1. BaSrOTe [P4/nmm]: r2SCAN+rVV10 occupation n_5p per Ba atom 5.9, barycentre of the filled part of the Ba 5p band referenced to the valence band edge E_v -11.96 eV, occupation n_2p per O atom 5.4, barycentre of the filled part of the O 2p band referenced to the valence band edge E_v -1.51 eV, occupation n_5s per Te atom 1.8, barycentre of the filled part of the Te 5s band referenced to the valence band edge E_v -9.31 eV
2. BaAg2AlF8 [P-1]: r²SCAN occupation n_2p per F atom 5.7, barycentre of the filled part of the F 2p band referenced to the valence band edge E_v -3.60 eV
3. LaAg2 [Imma]: r²SCAN occupation n_5d per La atom 2.3, centre of gravity of the occupied La 5d states with respect to the Fermi energy -2.01 eV, occupation n_4f per La atom 0.1, centre of gravity of the occupied La 4f states with respect to the Fermi energy -1.89 eV, occupation n_4d per Ag atom 9.8, centre of gravity of the occupied Ag 4d states with respect to the Fermi energy -5.09 eV
4. LuAgSe2 [P212121]: r²SCAN occupation n_4d per Ag atom 9.8, barycentre of the filled part of the Ag 4d band referenced to the valence band edge E_v -3.61 eV, occupation n_5d per Lu atom 1.9, occupation n_4f per Lu atom 14, barycentre of the filled part of the Lu 4f band referenced to the valence band edge E_v -5.03 eV, occupation n_4p per Se atom 4.8
5. Cu2AgAl [Pmmn]: r²SCAN occupation n_3d per Cu atom 9.8, centre of gravity of the occupied Cu 3d states with respect to the Fermi energy -3.22 eV, occupation n_4d per Ag atom 9.8, centre of gravity of the occupied Ag 4d states with respect to the Fermi energy -5.79 eV, occupation n_3p per Al atom 2.8, centre of gravity of the occupied Al 3p states with respect to the Fermi energy -3.78 eV
6. GaAl7N8 [Cm]: r²SCAN occupation n_2p per N atom 4.6, barycentre of the filled part of the N 2p band referenced to the valence band edge E_v -2.36 eV
7. YScNi [P21/m]: r²SCAN occupation n_4d per Y atom 2.2, centre of gravity of the occupied Y 4d states with respect to the Fermi energy -1.52 eV, occupation n_3d per Sc atom 1.9, centre of gravity of the occupied Sc 3d states with respect to the Fermi energy -1.38 eV, occupation n_3d per Ni atom 8.9, centre of gravity of the occupied Ni 3d states with respect to the Fermi energy -1.96 eV
8. KLi2SbI6 [R-3]: r2SCAN+rVV10 occupation n_3p per K atom 6.0, barycentre of the filled part of the K 3p band referenced to the valence band edge E_v -13.16 eV, occupation n_5s per Sb atom 2.0, barycentre of the filled part of the Sb 5s band referenced to the valence band edge E_v -7.90 eV, occupation n_5p per Sb atom 2.4, occupation n_5p per I atom 5.5
9. Hf2TaMn3 [P63/mmc]: r²SCAN occupation n_5d per Hf atom 3.1, centre of gravity of the occupied Hf 5d states with respect to the Fermi energy -1.80 eV, occupation n_5d per Ta atom 4.3, centre of gravity of the occupied Ta 5d states with respect to the Fermi energy -1.87 eV, occupation n_3d per Mn atom 5.7, centre of gravity of the occupied Mn 3d states with respect to the Fermi energy -2.37 eV
10. Tl2SiSeS2 [P-1]: r2SCAN+rVV10 occupation n_3p per S atom 4.6, barycentre of the filled part of the S 3p band referenced to the valence band edge E_v -2.83 eV
11. C18H22N4O6 [P-1]: r2SCAN+rVV10 occupation n_2p per C atom 2.7, barycentre of the filled part of the C 2p band referenced to the valence band edge E_v -4.80 eV, occupation n_1s per H atom 0.7, barycentre of the filled part of the H 1s band referenced to the valence band edge E_v -5.58 eV, occupation n_2p per O atom 4.7, barycentre of the filled part of the O 2p band referenced to the valence band edge E_v -3.11 eV
12. LaIrC2 [Cc]: r²SCAN occupation n_5d per La atom 1.8, centre of gravity of the occupied La 5d states with respect to the Fermi energy -3.79 eV, occupation n_4f per La atom 0.2, centre of gravity of the occupied La 4f states with respect to the Fermi energy -2.38 eV, occupation n_5d per Ir atom 7.7, centre of gravity of the occupied Ir 5d states with respect to the Fermi energy -3.31 eV
13. RbBiMnTe3 [P21/m]: r2SCAN+rVV10 occupation n_4p per Rb atom 6.0, barycentre of the filled part of the Rb 4p band referenced to the valence band edge E_v -11.03 eV, occupation n_6s per Bi atom 2.0, barycentre of the filled part of the Bi 6s band referenced to the valence band edge E_v -10.29 eV, occupation n_6p per Bi atom 2.5, occupation n_3d per Mn atom 5.4
14. Cs3PaU2As6 [C2/m]: r2SCAN+rVV10 occupation n_5f per U atom 2.8, barycentre of the filled part of the U 5f band referenced to the valence band edge E_v -0.52 eV, occupation n_4s per As atom 1.5, barycentre of the filled part of the As 4s band referenced to the valence band edge E_v -9.36 eV, occupation n_4p per As atom 3.7, barycentre of the filled part of the As 4p band referenced to the valence band edge E_v -1.34 eV
15. C7H16N6O3 [P-1]: r2SCAN+rVV10 occupation n_2p per N atom 3.6, barycentre of the filled part of the N 2p band referenced to the valence band edge E_v -5.54 eV
16. Y2TeO6 [P321]: r²SCAN occupation n_4d per Y atom 1.1, barycentre of the filled part of the Y 4d band referenced to the valence band edge E_v -2.42 eV, occupation n_5s per Te atom 0.7, barycentre of the filled part of the Te 5s band referenced to the valence band edge E_v -8.68 eV, occupation n_5p per Te atom 1.2, barycentre of the filled part of the Te 5p band referenced to the valence band edge E_v -4.87 eV
17. PdCrS2 [P63/mmc]: r²SCAN occupation n_4d per Pd atom 9.2, centre of gravity of the occupied Pd 4d states with respect to the Fermi energy -2.26 eV, occupation n_3d per Cr atom 5.0, centre of gravity of the occupied Cr 3d states with respect to the Fermi energy -2.96 eV, occupation n_3p per S atom 4.4, centre of gravity of the occupied S 3p states with respect to the Fermi energy -4.55 eV
18. CaCu2GaAl [P4/nmm]: r²SCAN occupation n_3p per Al atom 2.8, centre of gravity of the occupied Al 3p states with respect to the Fermi energy -2.44 eV
19. TaTe2 [R-3m]: r2SCAN+rVV10 occupation n_5d per Ta atom 4.1, centre of gravity of the occupied Ta 5d states with respect to the Fermi energy -2.84 eV, occupation n_5s per Te atom 1.8, centre of gravity of the occupied Te 5s states with respect to the Fermi energy -11.67 eV, occupation n_5p per Te atom 4.2, centre of gravity of the occupied Te 5p states with respect to the Fermi energy -3.38 eV
20. CsMoF5 [C2/c]: r2SCAN+U occupation n_5p per Cs atom 6.0, barycentre of the filled part of the Cs 5p band referenced to the valence band edge E_v -6.09 eV, occupation n_4d per Mo atom 3.4, barycentre of the filled part of the Mo 4d band referenced to the valence band edge E_v -3.58 eV, occupation n_2p per F atom 5.6, barycentre of the filled part of the F 2p band referenced to the valence band edge E_v -3.91 eV
21. ZnSeO3 [Pbca]: r²SCAN occupation n_3d per Zn atom 9.9, barycentre of the filled part of the Zn 3d band referenced to the valence band edge E_v -4.20 eV, occupation n_4p per Se atom 2.1, barycentre of the filled part of the Se 4p band referenced to the valence band edge E_v -4.69 eV, occupation n_2p per O atom 5.0, barycentre of the filled part of the O 2p band referenced to the valence band edge E_v -2.79 eV
22. KAgTiTe3 [P21/m]: r2SCAN+rVV10 occupation n_3p per K atom 6.0, barycentre of the filled part of the K 3p band referenced to the valence band edge E_v -14.59 eV, occupation n_4d per Ag atom 9.9, barycentre of the filled part of the Ag 4d band referenced to the valence band edge E_v -4.88 eV, occupation n_3d per Ti atom 2.7, barycentre of the filled part of the Ti 3d band referenced to the valence band edge E_v -2.39 eV
23. BiZn2ScO6 [R3]: r²SCAN occupation n_6s per Bi atom 1.0, barycentre of the filled part of the Bi 6s band referenced to the valence band edge E_v -8.88 eV, occupation n_6p per Bi atom 1.1, barycentre of the filled part of the Bi 6p band referenced to the valence band edge E_v -4.23 eV, occupation n_3d per Zn atom 9.9, barycentre of the filled part of the Zn 3d band referenced to the valence band edge E_v -4.19 eV
24. Rb4PuF10 [C2/m]: r2SCAN+U occupation n_4p per Rb atom 6.0, barycentre of the filled part of the Rb 4p band referenced to the valence band edge E_v -6.86 eV, occupation n_6d per Pu atom 1.2, barycentre of the filled part of the Pu 6d band referenced to the valence band edge E_v -2.61 eV, occupation n_5f per Pu atom 4.4, barycentre of the filled part of the Pu 5f band referenced to the valence band edge E_v -1.10 eV